MnP-type PdSi, copper atom occupying a palladium lattice site, 1 in 16 / r²SCAN / ΔE_sub: 1.44 eV
FeGa3 (P42/mnm), Ru substituting for Fe, 1 in 8 / GGA-PBEsol / ΔE_sub: -0.27 eV
RuB2 (Pmmn), lithium atom occupying a ruthenium lattice site, 1 in 8 / r²SCAN / ΔE_sub: 2.29 eV
In3Ga3As2Sb4 (Pmm2), aluminum atom occupying a gallium lattice site (site 1 of 3), 1 in 6 / BEEF-vdW (remark: doubtful: it includes the strain energy of another functional's geometry) / ΔE_sub: 0.04 eV
Au8Cu4Bi (C2/m), Ag substituting for Au (14-fold site), 1 in 16 / HSE / ΔE_sub: -0.08 eV
WRh3 (P63/mmc), Cr substituting for W, 1 in 6 / PET-OMat-S (machine-learned potential) / ΔE_sub: 0.77 eV
Li2B2S5 (Cmcm), C substituting for B, 1 in 8 / GGA-PBEsol / ΔE_sub: 3.15 eV
HfSn3S8 (Pm), antimony atom occupying a tin lattice site (site 2 of 3), 1 in 6 / r²SCAN+D3(BJ) / ΔE_sub: 0.78 eV